shorted metal-ferroelectric-metal structure of Pca2_1 Hf0.5Zr0.5O2(001) with O-terminated IrO2(100) as top and bottom electrodes, 8 cation planes thick, ordered alloy, rutile IrO2 strained to fit the film, abrupt single-domain model, polarization counted from cubic fluorite, with 1/2 O removed for each outermost cation at its top interface, polarized away from the top interface | LDA on r2SCAN+rVV10 geometries (remark: the same calculation in HSE06 missed its lab check) | n-type SBH (polarization away from the interface) 1.98 eV | Schottky barrier for electrons ΦBn (P toward the contact) 1.05 eV | hole barrier Φh at the interface with negative bound polarization charge 1.99 eV | Φp (P pointing toward the interface) 2.91 eV
fluorinated monoclinic ZrO2(-111), with 18.0 F per nm², reaction Zr(acac)2* + F* + Sn(acac)2(g) → Zr(acac)3* + SnF(acac)(g) at a top Zr atom (originally bonded to 6 F; already out on the surface, 6.4 Å from its lattice site), in a rebuilt form of the surface, 1.33 nm² cell | HSE06-D3(BJ)//r2SCAN+rVV10 (remark: not checked against measurements; crowded by its periodic images; the surface has many rebuilt forms, and lower ones may exist; the surface is metastable, as it has a lower form) | ligand uptake energy (negative = exothermic) -0.30 eV